First-principles data

Calculations on Ta2WMo2C5 in P3m1 with PET-OMat-S (machine-learned potential) yield a lowest ω_opt(Γ) (< 0 if imaginary) of 77.16 cm^-1.